| crystal | symmetry | case | theory | remark | result |
|---|---|---|---|---|---|
| amorphous phase of In-Ga-Zn-O with 5:1:3 cation stoichiometry | - | Zn atom (bonded to 4 O; 3.45 Å from the defect) at an O vacancy holding two H (charge 0; as two H on metals; the missing O was bonded to 2 In, 1 Ga and 1 Zn; nearest metals Zn at 2.1 Å, Ga at 2.1 Å, In at 2.2 Å, In at 2.3 Å and In at 3.4 Å) | r2SCAN | not checked against measurements; a learned potential made the glass; with the core hole its sign may differ | initial-state Zn 1s core-level shift (CLS) from the mean Zn binding energy in the defect-free film 0.34 eV; change in the atom's initial-state Zn 1s binding energy on introducing the defect 0.00 eV |
| the reaction SiH3Cl* → SiH3* + Cl* on Si-terminated MnP-type RhSi(011) (axes b < a < c) precovered with 4.4 CH2CHCH2 per nm² | - | 1.58 nm² cell | harmonic transition-state theory on optB88-vdW//rev-vdW-DF2 | the same calculation in rev-vdW-DF2 missed its lab check on clean surfaces' barriers; the layer rearranges into a higher form than its reference, and a lower one may exist; the path may rise further; only an estimate, as no saddle converged | log₁₀(k_−1/s⁻¹), reverse step, per site with θ = 1 for each reacting adsorbate, T = 300 °C 0.5; log10 of the reactive sticking coefficient at 300 °C, neglecting site blocking by the layer -12.7 |
| alpha-Al2O3 | - | tantalum on the aluminum site, defect charge +1, electron spin 1/2, point symmetry ~C1 | PBEsol on HSE06 geometries | - | total spin population on the Al atoms 0.04 electrons; total spin population on the O atoms 0.28 electrons; total spin population on the Ta atoms 0.68 electrons |
| cubic Y2O3 | - | zirconium on the yttrium site adjacent to an oxygen vacancy defect, charge 0, spin 1/2, on the Y site with 6 O at a mean 2.28 Å, about C1 symmetry, nucleus: Zr with 5 O at 2.08 to 2.32 Å, part of the defect and with the most spin | PBEsol on HSE06 geometries | - | quadrupole interaction constant eQV_zz/h for zirconium-91 -58.5 MHz; net unpaired spin inside the atomic Voronoi polyhedron 0.168 electrons |
| 5-atom bismuth nucleus on the clean RuO2(110) surface | - | energetically best arrangement flat on the substrate | PBEsol | the slab's magnetism may be an artefact | shortest Bi-Bi internuclear distance in the cluster 3.06 angstrom; d_min to surface O 2.17 angstrom; cluster net charge from Bader analysis 2.91 e; total Hirshfeld spin moment of the cluster 0.0 μ_B; energy to detach the cluster from the support with its shape held frozen (positive if bound) 10.06 eV |
| amorphous phase of In-Ga-Zn-O with 1:4:1 cation stoichiometry | - | 102 O atoms, defect-free, melt-quenched sample 3 | HSE06 on r²SCAN geometries | such values missed their lab check; a learned potential made the glass | absolute oxygen-17 quadrupolar coupling C_Q averaged over all oxygen atoms 4.85 MHz; ¹⁷O QCC C_Q (mean magnitude over the 83 oxygen atoms coordinated to 3 metal centers) 5.24 MHz; ¹⁷O QCC C_Q (mean magnitude over the 19 oxygen atoms coordinated to 4 metal centers) 3.19 MHz |
| reaction Ni(tmeda)Cl2* → NiCl2* + tmeda* on Al/Ni-terminated NiAl(110) precovered with 7.3 CH3 per nm² | - | 1.64 nm² cell, tmeda: tetramethylethylenediamine | harmonic transition-state theory on r²SCAN+rVV10//rev-vdW-DF2 | the same calculation in rev-vdW-DF2 missed its lab check on clean surfaces' barriers; any barrier to entering the layer is left out; DFT didn't follow the whole path; may be too fast, as any rise to the separated fragments isn't counted; may be bound too weakly, as this method favours another spin | log10 of the reactive sticking coefficient at 300 °C, neglecting site blocking by the layer -1.4 |
| luzonite-type AlGa3As4 | - | palladium on the gallium site, ordered phase of the alloy | DD-RSH-CAM | - | zero-phonon line for hole capture in charge state -2 1.20 eV; lattice relaxation energy for hole capture by the -2 charge state 0.19 eV; average phonon energy for hole capture in charge state -2 21 meV; Huang–Rhys factor S (lower bound, hole capture, q = -2) 8.9; classical activation barrier to radiationless hole capture at a centre of charge -2 1.34 eV; free-to-bound emission peak (radiative hole capture, initial q = -2) 1.01 eV |
| amorphous phase of In-Ga-Zn-O with 2:1:3 cation stoichiometry | - | O atom (neighbours Zn at 1.87 Å (which has 3 O), Zn at 1.98 Å (4 O), Zn at 2.04 Å (4 O), Zn at 2.07 Å (5 O); 2.93 Å from the defect) at an O vacancy (charge +2; the missing O was bonded to 2 Ga and 1 Zn; nearest metals Ga at 1.4 Å, Zn at 2.2 Å, Ga at 2.5 Å, Zn at 2.7 Å and Zn at 2.8 Å), 1 eV broadening applied, energy calibrant: measured ZnO peak | r²SCAN with a full core hole | not checked against measurements; a learned potential made the glass; includes a lasting rearrangement of the glass | O K-edge absorption intensity at the top of peak 1 of 3 (as a cross section) 1.01 Mb; σ_abs at O K-edge peak 2 of 3 1.09 Mb; O K-edge XANES peak cross-section (peak 3 of 3) 0.51 Mb |
| cubic Al2Pt | Fm-3m, #225 | vacancy-assisted tin migration, Al-site species + V_Al pair, chemical-potential range cut off by elemental precipitation or spontaneous vacancies, stability against other compounds not imposed | RPBE on r²SCAN geometries | the same calculation in r2SCAN missed its lab check; diffusion in real samples may be far faster | activation energy of diffusion with equilibrium vacancies, Pt-rich 1.51 eV; activation energy of diffusion with equilibrium vacancies, Al-rich 2.83 eV |
| adsorbate-free Co(0001) | - | F atom (bonded to C; one of 6 alike) of intact adsorbed hexafluorobutadiene, surface coverage 1.19 nm⁻² | r²SCAN ΔSCF on r²SCAN+rVV10 geometries | not checked against measurements | ΔEB(F 1s) + Φ(adsorbate-free surface), relative to the average over 6 F bonded to C in gaseous C4F6 -3.35 eV; initial-state part of the F 1s shift (relative to F bonded to C in gaseous C4F6, a mean over 6 such atoms, after adding the adsorbate-free surface's work function) -0.42 eV; final-state (screening) part of the F 1s shift (relative to F bonded to C in gaseous C4F6, a mean over 6 such atoms, after adding the adsorbate-free surface's work function) -2.93 eV |
| short-circuited CoSi2(001)/Hf0.5Zr0.5O2(001)/CoSi2(001) capacitor with a ferroelectric Pca2_1 film and Si-terminated electrodes | - | 8 cation planes thick, ordered alloy, fluorite-type CoSi2 strained to fit the film, abrupt single-domain model, polarization counted from cubic fluorite, with 1/2 O removed and 1/2 F added for each outermost cation at its top interface | TASK on r²SCAN+rVV10 geometries | not checked against measurements; the electrode is strained by up to 5.1% | ferroelectric modulation of the two-interface mean electron barrier (P↑ minus P↓) 0.43 eV |
| adsorbate-free Ru(0001) | - | band of the skeletal bend at CH bonded to two C and Ru (mixed with the antisymmetric Ru-C stretch of CH bonded to two C and Ru; the 3rd highest in wavenumber of 4 such; 2 modes per cell) at the reacting site after the step RuCp2 → C10H9Ru* + H* (RuCp2 dissociates at a C-H bond of a ring), cell area 1.0 nm² | r²SCAN+rVV10 | such values missed their lab check in r2SCAN+rVV10; the product may have lower forms | harmonic frequency ω of the band's lowest-frequency mode 606 cm⁻¹; ω_harm (highest mode of the band) 612 cm⁻¹ |
| tetragonal Al3Ru2 | I4/mmm, #139 | Ru randomly substituted for Al, 10% of Al sites or 6.0 defects per 100 total sites, initial magnetic moments parallel | PBEsol | - | mass density 7.51 g/cc; ΔV/V0 vs. the defect-free crystal with equal site count (uncertainty ≥ 0.5 percentage points) 0.2 % |
| AlAs | - | nickel interstitial defect, neutral charge state | HSE06 (partly with r²SCAN force constants) + T-matrix | not checked against measurements; rough, as an atom is too loosely held to be harmonic | lowest resonance frequency in phonon scattering from the phase shifts, including broad resonances 1.8 THz |
| N vacancy near the interface of SiO2 on Si3N4 (model 2) | - | 1.2 Å into the amorphous Si3N4 from interface 2, site bonded to 3 Si, EF at the VBM of amorphous Si3N4, vs. N2 molecules | HISS | one site in one model; the defect moves or rebonds away from this site; not checked against measurements | E_form(q = +1) 1.63 eV |
| α-cristobalite SiO2(101) slab bearing 4.9 single silanols (≡Si-OH) per square nanometer of surface | - | band of the antisymmetric deformation of CH3 bonded to O (4 modes per cell) at the reacting site after the step O-Hf(OMe)3* + H2O → O-Hf(OH)(OMe)2* + MeOH (earlier: Hf(OMe)4 monomer binds at O-H and loses OMe as MeOH), cell area 1.6 nm² | rev-vdW-DF2 | such values missed their lab check in r2SCAN+rVV10; the product may have lower forms | intensity-weighted ⟨ν̃_harm⟩ 1442 cm⁻¹ |
| adsorbed Nb 3-mer on O-modified Mo(110) (2×1 adlayer, θ = 1/2, threefold-coordinated sites) | - | energetically lowest form found, including reactive binding to the surface | PBEsol | the same calculation in r2SCAN+rVV10 missed its lab check; it reacts with the surface, and a lower structure may well be missing | energy per atom to break the cluster up completely into isolated adatoms on the surface 1.19 eV; per-atom energy with the bulk metal as zero 0.04 eV |
| a-HfO2 (6.7 OH/nm²) | - | loss peak (mostly the bend of OH bonded to two Hf) in the infrared difference spectrum (after less before, reacting groups only, field normal to the surface, 20 cm-1 line width) of the step O-H* + O-HfCl3* → (O)2HfCl2* + HCl (earlier: HfCl4 binds at O-H and loses Cl as HCl), cell area 1.2 nm² | r²SCAN+rVV10 | such values missed their lab check in r2SCAN+rVV10; one small patch, and a learned potential made the glass; the product may have lower forms | harmonic frequency 1320 cm⁻¹ |
| bare Ir(111) substrate | - | ordered monolayer of the phosphonic acid C6H2F5O3P (R-PO(OH)2 → RPO3H* + ½ H2, R = pentafluorophenyl), 3.14 molecules/nm², 2 per cell | rev-vdW-DF2 | this kind of calculation missed its lab check | monolayer thickness d between the uppermost atoms of the uncoated substrate and of the molecules, neglecting H 8.6 angstrom |
| 2H-MoS2 | P63/mmc, #194 | rhenium on the molybdenum site adjacent to selenium on the sulfur site, 2H polytype, experimental lattice constants, charge state +1 | r2SCAN | - | Bader atomic charge at a single S site (distance to defect centre: 4.1 Å) -0.62 e |
| hexagonal VN | P-6m2, #187 | vacancy-assisted bismuth migration, N-site species + V_N pair, chemical-potential range cut off by elemental precipitation or spontaneous vacancies, stability against other compounds not imposed | RPBE on r²SCAN geometries | the same calculation in r2SCAN missed its lab check; a structure wasn't relaxed in its final electronic state; an upper bound; diffusion in real samples may be far faster | activation energy of diffusion with equilibrium vacancies, V-rich 3.98 eV; activation energy of diffusion with equilibrium vacancies, N-rich 5.92 eV |
| aqueous cleavage of the Si-O bond of Si(OH)3-OH by water (helped by F⁻) | - | associative pathway, 3 additional explicit waters, etchant concentration 1 mol/L | ωB97M-V/SMD//B3LYP-D4 | this method missed its lab check | overall free-energy barrier ΔG‡ (25 °C, largest climb from the reactants or any earlier minimum) 82.4 kJ mol⁻¹; common logarithm of the transition-state theory (TST) rate per bond per second in 1 molar etchant at 25 °C -1.6; log10 k_Eyring (second order, per bond, k in L mol⁻¹ s⁻¹, dilute limit, 25 °C) -1.6 |
| short-circuited Ru(0001)/ZrO2(111)/Ru(0001) capacitor with a polar Pca2_1 film | - | 6 cation planes thick, hcp Ru strained to fit the film, abrupt single-domain model, polarization counted from cubic fluorite, polarized from bottom to top, with one O vacancy just under cation plane 3 from the bottom (by its place in the cubic fluorite), on a site that is threefold in the bulk, one per 46 Å², neutral cell, planes counted from the interface that the polarization points away from | r²SCAN+rVV10 | not checked against measurements | defect-induced band shift in cation layer 1 with respect to the Fermi level -0.31 eV; defect-induced band shift in cation layer 2 with respect to the Fermi level -0.84 eV; defect-induced band shift in cation layer 3 with respect to the Fermi level -0.83 eV; defect-induced band shift in cation layer 4 with respect to the Fermi level -0.67 eV; defect-induced band shift in cation layer 5 with respect to the Fermi level -0.36 eV; defect-induced band shift in cation layer 6 with respect to the Fermi level -0.05 eV |